Computed values

monoclinic yttrium oxytungstate, (100) facet, outermost layer a half-occupied layer of YO2, subsurface O, from the bulk band edges by HSE06 -> IP 7.70 eV
Al2Ge2O7 [C2/c], (110) surface, ending in half a plane of Ge2O2 over O, from the bulk band edges by HSE06 -> IP 8.74 eV
SrRhTeO6 [P312], (10-10) surface, ending in half a plane of SrO2 over Rh, from the bulk band edges by r2SCAN -> IP 4.69 eV
barium nitridoborate [#19], (011) facet, outermost layer Ba, subsurface N, from the bulk band edges by HSE06 -> IP 2.80 eV
perovskite calcium hafnium sulfide, (100) facet, outermost layer 2 S, subsurface Ca, from the bulk band edges by HSE06 -> IP 6.64 eV
Ba2NbN3 [#15], (010) facet, outermost layer 2 Ba, subsurface 2 N, 2 Ba and 2 N, from the bulk band edges by r2SCAN -> IP 2.31 eV
ordered Mg0.5Cd0.5Te [#26], (110) facet, outermost layer MgCdTe2, subsurface MgCdTe2, from the bulk band edges by HSE06 -> IP 6.13 eV
MoSi2O6 [#15], (110) facet, outermost layer O, subsurface MoO, from the bulk band edges by r2SCAN+U -> IP 5.63 eV